{"formula": "ordered SrAuGe0.5Si0.5", "sg": "P-6m2, No. 187", "xc": "DFT-r2SCAN", "ΔHf [eV atom⁻¹]": -0.71}
{"formula": "ScZrRhPd", "sg": "F-43m, No. 216", "xc": "DFT-r2SCAN", "ΔHf [eV atom⁻¹]": -0.83}
{"formula": "wurtzite beryllium oxide", "sg": "P63mc, No. 186", "xc": "TASK", "calculated TASK band gap indirectness (E_dir − Eg) [eV]": 0.00}
{"formula": "half-Heusler LiMgSb", "xc": "DFT-r2SCAN", "volumetric mass density [g/cm³]": 3.48, "energy above the lowest-energy combination of other phases [meV per atom]": -85, "atomization energy per atom [eV atom⁻¹]": 2.65}